Simulation summary

r2SCAN on r2SCAN+rVV10 geometries run on clean Mo(110), intact adsorbed (2,4-dimethylpentadienyl)(ethylcyclopentadienyl)ruthenium, coverage 0.89 per nm² (remark: partly dissociated, with a bond stretched by over 18%) finished: work function of the adsorbate-covered surface = 3.24 eV
r2SCAN on r2SCAN+rVV10 geometries run on clean Ir(111), intact adsorbed HfCl4, coverage 0.98 per nm² finished: work function of the adsorbate-covered surface = 5.58 eV